Calculated properties

HSE06 on r²SCAN geometries run on amorphous oxide of Ga and Zn in the atomic ratio 1:5, Zn atom (bonded to 4 O at 1.90 to 2.20 Å), quenched sample no. 7, free of defects (remark: such values missed their lab check; a learned potential made the glass) finished: C_Q (e²qQ/h) of ⁶⁷Zn = -34.7 MHz
HSE06 on r²SCAN geometries run on amorphous phase of In-Ga-Zn-O with 2:1:3 cation stoichiometry, Zn atom (bonded to 4 O; to 5 O without the defect; 3.98 Å from the defect) at an O vacancy holding two H (charge 0; as two H on metals; the missing O was bonded to 1 Ga and 3 Zn; nearest metals Zn at 1.9 Å, Zn at 2.0 Å, Zn at 2.5 Å, Ga at 3.2 Å and Zn at 3.3 Å) (remark: such values missed their lab check; a learned potential made the glass) finished: C_Q (e²qQ/h) of ⁶⁷Zn = -19.5 MHz